DFT results

We ran RPBE on sulfur diffusing through bulk copper (remark: the same calculation in r2SCAN missed its lab check) and found that its E_m of the substitutional S–Cu vacancy pair is 0.64 eV.